First-principles data

formula & space group & case & functional & ΔE$_{sub}$ [eV] \\
\hline
ZrWC & P3m1 & yttrium incorporated on the zirconium sublattice, 1 out of 9 & PBE & 1.44 \\